Calculated properties

[HISS] Ti3TaNb intermetallic (space group C2/m): density of states within about 0.2 eV of the Fermi level = 0.776 states/eV per atom
[HSE06] Rb2CaCl2I2 (space group I4/mmm): calculated band gap = 5.15 eV
[r²SCAN] CdHg4S2Se3 (space group I-4m2): energy of formation = -0.34 eV per atom
[r2SCAN+rVV10] A15 V3Ge, substitutional Sn on the vanadium site (Sn_V), 1 of 24 replaced: substitution energy = 1.22 eV